Computed values

| crystal | symmetry | case | method | remark | result |
|---|---|---|---|---|---|
| Sc-Zr-Zn compound ScZrZn₂ | No. 123 | (110) facet, t_film = 9.2 Å | BLYP | - | work function φ 2.7 eV |
| Rb2OsF2Cl4 | C2/m | neutral F vacancy, 36-atom cell, from the pure elements | r²SCAN+D3(BJ) | - | defect formation enthalpy ΔHf 4.8 eV |
| CrTlC₂O₆ | No. 148 | neutral oxygen monovacancy, 30 atoms per supercell, pure elements as reference | DFT (PBEsol) | - | defect formation enthalpy ΔHf 4.4 eV |
| ZrCo₆Si₆ (zirconium cobalt silicide) | No. 191 | (10-11) facet, t_film = 11.0 Å | DFT (PBEsol) | - | surface energy 2.3 J m-2 |
| Ti₃AlP (titanium aluminum phosphide) | No. 63 | - | DFT (PBEsol) | - | atomic volume 16 Å3/atom |
| beta-lithium orthotantalate | - | sulfur-on-oxygen substitution (site 4 of 4), site fraction 1/16 | DFT-LDA | doubtful: it includes the strain energy of another functional's geometry | substitutional energy 4.3 eV |
| Ag2TeI4 | I4/m | (100) surface, 12.0 Å film | r2SCAN meta-GGA | - | VBM depth below vacuum 6.3 eV |
| La₂RuN₃ (lanthanum ruthenium nitride) | No. 71 | neutral nitrogen monovacancy (next to 2 Ru), simulation box of 30 atoms | HSEsol | - | electronic density of states near the Fermi level (within about 0.4 eV) 0.372 states/eV per atom |
| Mg-Zn-Al compound Mg₂Zn₂Al | No. 127 | (100) facet, t_film = 9.9 Å | r2SCAN meta-GGA | - | ⟨dNN⟩ 2.595 Å; z_max − z_min of the slab's atomic positions 8.293 Å; minimum interatomic distance 2.483 Å |
| sulphur trioxide | No. 14 | tin-on-sulfur substitution, site fraction 1/8 | optB86b-vdW | - | total magnetic moment per cell 2 μ_B; highest spin magnetic moment among all atomic sites 0.728 μ_B |
| rock-salt gallium nitride | No. 225 | hafnium-on-gallium substitution, site fraction 1/27 | r2SCAN meta-GGA | doubtful | substitutional energy -2.8 eV |
| RbErO₂ (rubidium erbium oxide) | No. 166 | zirconium-on-erbium substitution, site fraction 1/7 | DFT (PBEsol) | - | substitutional energy -1.0 eV |
| Pt-Zn-Al compound Pt₅Zn₂Al | No. 55 | - | r²SCAN+SOC | doubtful: it includes the strain energy of another functional's geometry | formation energy -0.6 eV/atom |
| Ta-Au compound TaAu₅ | No. 189 | (10-10) facet, t_film = 17.1 Å | DFT (PBEsol) | - | electronic density of states near the Fermi level (within about 0.2 eV) 0.520 states/eV per atom |
| D022 niobium trialuminide | - | - | DFT-LDA | - | electronic density of states near the Fermi level (within about 0.4 eV) 0.173 states/eV per atom |
| SnHgCu₂S₂Se₂ | No. 5 | neutral mercury monovacancy, 32 atoms per supercell, pure elements as reference | r2SCAN meta-GGA | - | defect formation enthalpy ΔHf 1.1 eV |